Computed values

| Formula | Symmetry | System | Theory | Remark | Isotropic ⁶⁹Ga hyperfine coupling a [MHz] | Axial ⁶⁹Ga hyperfine coupling b (A∥ = a + 2b) [MHz] |
|---|---|---|---|---|---|---|
| wurtzite GaN | P63mc | Mn on Ga's site next to Si on Ga's site, charge 0, spin 5/2, about Cs symmetry, nucleus: Ga with 4 N at 1.90 to 2.03 Å, 3.17 Å from the atom with the most spin, mean of 2 alike | PBEsol on HSE06 geometries | the isotropic part lacks core polarization | 12.8 | 0.65 |